Simulation summary

1. aqueous [Zn(C5H7O2)(H2O)4]⁺, octahedral, singlet, ligand bound by 2 carbonyl O; ligand, in any protonation state: acetylacetonate: B3LYP-D4/C-PCM with no outer waters bond length from Zn to the ligand's carbonyl O 2.031 Å, shortest Zn–O(water) distance 2.148 Å, length of the longest zinc–water bond 2.188 Å